According to RPBE on r²SCAN+rVV10 geometries, one Ru atom on free-standing graphene with a single C vacancy, at 4% biaxial tension (remark: not checked against measurements; leaving the opening costs more) has a through-sheet diffusion barrier from where the atom lands of 2.49 eV.
According to rev-vdW-DF2 on r²SCAN+rVV10 geometries, one Ni atom on free-standing graphene with a divacancy whose 4 rim atoms are each terminated by one H (remark: not checked against measurements; a trap on the path costs more to leave; leaving the opening costs more) has a through-sheet diffusion barrier from where the atom lands of 0.33 eV.
At the HSE06+rVV10 on r²SCAN+rVV10 geometries level, one Mn atom on free-standing monolayer 1T-PtSe2 with two Se vacancies, one in each face and as close as they can be (remark: not checked against measurements; leaving the opening costs more) shows a through-sheet diffusion barrier from where the atom lands of 0.87 eV.
At the HSE06+rVV10 on r²SCAN+rVV10 geometries level, single Ni atom on unsupported 1H-phase MoSe₂ monolayer with one Mo atom removed (remark: not checked against measurements; leaving the opening costs more) shows a through-sheet diffusion barrier from where the atom lands of 0.16 eV.
At the rev-vdW-DF2 on r²SCAN+rVV10 geometries level, Nb (single atom) / free-standing pristine 1L 1T-TiS₂ (remark: not checked against measurements; a trap on the path costs more to leave) shows a through-sheet diffusion barrier from where the atom lands of 1.11 eV.
At the HSE06+rVV10 on r²SCAN+rVV10 geometries level, one Au atom on free-standing graphene with a single C vacancy, at 6% biaxial tension (remark: not checked against measurements; leaving the opening costs more) shows a through-sheet diffusion barrier from where the atom lands of 0.41 eV.
According to r²SCAN+rVV10, single Cd atom on unsupported 1H-phase MoSe₂ monolayer with one Mo atom removed (remark: not checked against measurements; the atom falls into the opening, which then holds it; a hop in from further out wasn't calculated; leaving the opening costs more) has a through-sheet diffusion barrier from where the atom lands of 0.00 eV.
According to r²SCAN+rVV10, one Sb atom on suspended graphene containing a single C vacancy (remark: not checked against measurements) has a through-sheet diffusion barrier from where the atom lands of 5.75 eV.
At the r²SCAN+rVV10 level, Al adatom on suspended single-layer 1H-MoS₂ with a single Nb_Mo substitution (remark: not checked against measurements) shows a through-sheet diffusion barrier from where the atom lands of 4.96 eV.
According to r²SCAN+rVV10, Y (single atom) / free-standing pristine 1L 1T-PtSe₂ (remark: not checked against measurements; may not be converged; a trap on the path costs more to leave) has a through-sheet diffusion barrier from where the atom lands of 0.85 eV.
According to RPBE on rev-vdW-DF2 geometries, one Au atom on a free-standing trigonal-prismatic (1H) TaS₂ monolayer lacking one S atom in the upper face and the S atom directly beneath it (remark: not checked against measurements; leaving the opening costs more) has a through-sheet diffusion barrier from where the atom lands of 1.36 eV.
According to rev-vdW-DF2 on r²SCAN+rVV10 geometries, isolated Co atom on defective free-standing ML 1H-WS₂ (one V_S, upper S sublayer) (remark: not checked against measurements) has an E_b(top→bottom) through the sheet, referenced to the landing site of 3.80 eV and an out-of-plane diffusion barrier across the sheet from the bottom side, from the landing site of 2.51 eV.
At the RPBE on r²SCAN+rVV10 geometries level, Cr adatom on freestanding pristine h-BN monolayer, biaxially stretched by 4% (remark: not checked against measurements; assumes that the spin changes freely) shows a through-sheet diffusion barrier from where the atom lands of 4.77 eV.
According to r²SCAN+rVV10, single strontium adatom on suspended monolayer InSe without defects (remark: not checked against measurements; may not be converged; a trap on the path costs more to leave) has a through-sheet diffusion barrier from where the atom lands of 0.85 eV.
At the RPBE on r²SCAN+rVV10 geometries level, single Ta adatom on a free-standing pristine 1H-WS₂ monolayer (remark: not checked against measurements; a trap on the path costs more to leave; assumes that the spin changes freely) shows a through-sheet diffusion barrier from where the atom lands of 2.37 eV.
According to r²SCAN+rVV10, one Rh atom on free-standing graphene with a single C vacancy, at 6% biaxial tension (remark: not checked against measurements; leaving the opening costs more) has a through-sheet diffusion barrier from where the atom lands of 1.42 eV.